| formula | space group | theory | average volume per atom [Å³/atom] |
|---|---|---|---|
| InGa2Sb3 | P63mc | r2SCAN meta-GGA | 31.0 |
| MgCdTe2 | Pmn21 | DFT (PBE) | 35.4 |